r2SCAN+D3(BJ) predicts that Al₂Ge (P-3m1) has a ρ of 3.714 g/cm³, an average nearest-neighbor distance ⟨dNN⟩ of 2.565 Å, a unit-cell edge length a of 3.808 Å, a lattice constant c of 4.507 Å and a mean Ge-site bond distance (CN = 6) of 2.565 Å.
r2SCAN meta-GGA gives MnCu₄In (F-43m) (+2% [110] uniaxial strain) a ρ of 8.458 g/cm³, an average nearest-neighbor distance ⟨dNN⟩ of 2.568 Å, a d_min(In–first shell) of 2.843 Å, a longest center-to-vertex distance in the In coordination polyhedron of 3.016 Å and a mean lateral strain ε_lat of -0.609 %.
r2SCAN meta-GGA gives KRbPdO₂ (C2/m) a ρ of 5.120 g/cm³, an average nearest-neighbor distance ⟨dNN⟩ of 2.363 Å, a unit-cell edge length a of 9.354 Å, a length of lattice vector b of 6.128 Å, a lattice constant c of 6.324 Å and a lattice angle β of the conventional cell of 109.7 deg.
r2SCAN meta-GGA gives ordered Ca₂CuSb₀.₅As₀.₅Bi (Cm) a ρ of 5.589 g/cm³, an average nearest-neighbor distance ⟨dNN⟩ of 2.793 Å, a unit-cell edge length a of 17.26 Å, a length of lattice vector b of 4.361 Å, a lattice constant c of 7.120 Å and a lattice angle β of the conventional cell of 90.98 deg.
r2SCAN meta-GGA gives NiP₂ (nickel diphosphide) (P2₁/c) a ρ of 4.783 g/cm³, an average nearest-neighbor distance ⟨dNN⟩ of 2.180 Å, a unit-cell edge length a of 6.016 Å, a length of lattice vector b of 4.420 Å, a lattice constant c of 7.134 Å and a lattice angle β of the conventional cell of 118.0 deg. In experiments on NiP2 (phase not stated), the density is 4.7 g/cm³ (synthesised at 65 kbar).
r2SCAN+D3(BJ) predicts that ordered AgBr₀.₅I₀.₅Cl (P1) has a ρ of 4.976 g/cm³, an average nearest-neighbor distance ⟨dNN⟩ of 2.544 Å, a unit-cell edge length a of 7.335 Å, a length of lattice vector b of 7.510 Å, a lattice constant c of 7.752 Å and a mean nearest-neighbour (NN) distance of chlorine for a coordination number of 2 of 2.504 Å.
r2SCAN meta-GGA gives W₂MoNi (P4/mmm) a ρ of 14.99 g/cm³, an average nearest-neighbor distance ⟨dNN⟩ of 2.725 Å, a unit-cell edge length a of 3.897 Å, a lattice constant c of 3.810 Å and a mean Mo-site bond distance (CN = 12) of 2.735 Å.
r2SCAN meta-GGA predicts that ordered Zn₁.₅Hg₀.₅WO₄ (P1) has a ρ of 7.580 g/cm³, an average nearest-neighbor distance ⟨dNN⟩ of 1.900 Å, a unit-cell edge length a of 4.796 Å, a length of lattice vector b of 6.724 Å, a lattice constant c of 6.986 Å and a mean nearest-neighbour (NN) distance of zinc for a coordination number of 4 of 2.160 Å.